{"formula": "CuLi5O4", "case": "slab model of the (100) surface, about 10 Å thick (on the ordered crystal's own axes), with K for the outermost Li", "xc": "hybrid DFT (HSE06)", "ionisation energy [eV]": 1.7}
{"formula": "Ga2Mn2Ge (10-10)", "sg": "P-3m1", "case": "10.6 Å film", "xc": "DFT (PBEsol)", "calculated VBM–CBM gap [eV]": 0.0}
{"formula": "W2MoVTe8", "sg": "P3m1", "case": "Sb substituting for Te (site 3 of 8), 1 in 24", "xc": "r2SCAN+rVV10", "net magnetic moment of the simulation cell (spin only) [Bohr magnetons]": 4, "highest spin moment of any atom [Bohr magnetons]": 1.424}
{"formula": "Rh3Mn2Mg (101)", "sg": "P4/mmm", "case": "11.4 Å film", "xc": "r2SCAN+rVV10", "N(E) within ~0.2 eV of EF [states/eV per atom]": 0.836, "spin polarization near the Fermi level [%]": 49.33, "highest spin moment of any atom [Bohr magnetons]": 4.225}